Crystal	Symmetry	System	Functional	Remark	E_surf [J/m2]
PtBaSi2P(001) slab	I4mm	-	PBEsol	-	0.93
NiBa2TeO6(10-10) slab	P-3m1	-	r2SCAN+U	-	1.04
Ga4GeS4(110) slab	Pa-3	-	r²SCAN	-	0.75
Mg4GeSi(130) slab	Cmmm	-	r²SCAN	-	0.58
Cs3KGe	I-43m	(110) surface	r²SCAN	perhaps lowered by a distortion	0.10
V2TiO3(01-11) slab	P-3m1	-	r²SCAN	-	1.45
SrSbO2I	Cmcm	(010) surface	r2SCAN+rVV10	-	0.41
AlRe4Mo3(110) slab	Im-3m	-	PBEsol	-	3.08
InRh2Y(331) slab	Fm-3m	-	r²SCAN	-	1.53
Na6Ti7O14	R-3	(0001) surface	r²SCAN	may be polar	1.14
Ti2LiN3(010) slab	Immm	-	r²SCAN	-	1.07
Bi3Sr4(310) slab	I-43d	-	r2SCAN+rVV10	-	0.64